Calculated properties

Ni$_2$MoFe$_2$ [C2/m, no. 12] by EAM (force field) -> speed of sound (shear waves, polycrystal) 2.614 km s⁻¹, Debye temperature from elastic constants 375.8 K
Nb$_2$SrBaO$_6$ [P4/mmm, no. 123] by SevenNet-0 (machine-learned potential) -> speed of sound (shear waves, polycrystal) 3.428 km s⁻¹, Debye temperature from elastic constants 473.9 K